The reaction PH3(g) → PH2* + H* (dissociative adsorption) at two neighbouring top atoms (bare Si and bare Si) on otherwise H-terminated 4H-SiC(0001) (0.98 nm² cell) was studied in r2SCAN+rVV10, where its interatomic distance of the newly created P-Si bond in the reaction product equals 2.28 Å and its interatomic distance of the newly created H-Si bond in the reaction product equals 1.49 Å.